optB88-vdW predicts that Au<sub>4</sub>In<sub>4</sub>SnSb<sub>3</sub> [Amm2, orthorhombic] (remark: doubtful: it includes the strain energy of another functional's geometry) has an alloy formation enthalpy from the Amm2 parent compounds AuInSn and AuInSb of -1.014 meV/atom.